DFT results

## B-for-Si substitution with extra H near the interface of a-SiO2 capping a-InGaZnO4 (model 2), z = 3.0 Å into amorphous SiO2, with z = 0 at interface 1
HSE06 results
remark: one site in one model; not checked against measurements
H binding energy relative to interstitial H 5.0 Å into a-SiO2, positive if bound, E_F at the VBM of a-InGaZnO4: 0.37 eV